Simulation summary

- Al(CH₃)₂Cl* → Al(CH₃)₂* + Cl* step on Al-terminated RuAl(100) at a PF₃ precoverage of 1.9 nm⁻², A = 1.07 nm²: rev-vdW-DF2 Al-Cl bond length in the transition state (breaking bond) 3.50 angstrom, modulus of the imaginary harmonic frequency of the transition structure on a rigid slab 38 cm^-1, net Bader charge of the adsorbate at the transition state -0.34 e, zero-point energy correction to the forward activation energy -0.02 eV